compound & symmetry & system & method & remark & result \\
\hline
InGa3Sb3As7 & R3m, No. 160 & - & HISS & - & theoretical bandgap 0.00 eV \\
CoIrPt4Al8 & C2/m & -1.6% biaxial strain in the (010) plane & r²SCAN & - & volume 14.6 Å3/atom \\
VTi3S4Te4 & P3m1, No. 156 & - & r²SCAN+rVV10+SOC & - & net magnetic moment μ 0.10 Bohr magnetons per atom \\
Ti2Rh2Co2ZnAl & P4mm, No. 99 & - & r²SCAN & - & net magnetic moment μ 0.13 Bohr magnetons per atom \\
Ta5Au3 & P4/mmm, No. 123 & - & GGA-PBEsol & - & E_f -0.10 eV/atom \\
Pb4TiRuO8 & Cmmm & - & GGA-PBEsol & - & E_f -1.51 eV/atom \\
Rb2HgF6 & Fm-3m, No. 225 & at the lattice parameters of Cs2HgF6 & DFT-LDA & - & D(E) averaged from about 0.2 eV below to about 0.2 eV above E_F 0.994 states/eV per atom \\
Zn2GaPN4 & I-4, No. 82 & - & GGA-PBEsol & - & volume 10.6 Å3/atom \\
Zn2Sn2BiAsSb2 & P1, No. 1 & uniaxial strain ε = +2.4% along [001] & GGA-PBEsol & - & lattice parameter along the a axis 6.156 Å; unit-cell edge length b 6.208 Å; c lattice constant 7.816 Å; D_calc 6.104 g/cm³; average distance from each atom to its closest neighbor 2.586 Å; minimum distance from Sn to its nearest neighbors 2.670 Å \\
Sc2CrAuC & Cmmm, No. 65 & collinear up-up-down state & DFT-LDA & doubtful & net magnetic moment μ 0.10 Bohr magnetons per atom \\
ZnN6 & C2, No. 5 & biaxial ε_∥ = -2%, (001) plane & HSE & - & lattice parameter along the a axis 10.94 Å; unit-cell edge length b 5.634 Å; c lattice constant 7.371 Å; D_calc 2.445 g/cm³; average distance from each atom to its closest neighbor 1.280 Å; minimum distance from N to its nearest neighbors 1.133 Å \\
Hf2Sn2C3O & R-3m, No. 166 & at a pressure of 15 GPa & HSE & - & D(E) averaged from about 0.2 eV below to about 0.2 eV above E_F 0.253 states/eV per atom; VRH shear modulus G 113.1 GPa; modulus of elasticity (Hill average) 295.2 GPa; second-order elastic constant C11 496.7 GPa; second-order elastic constant C12 153.2 GPa; second-order elastic constant C13 143.2 GPa \\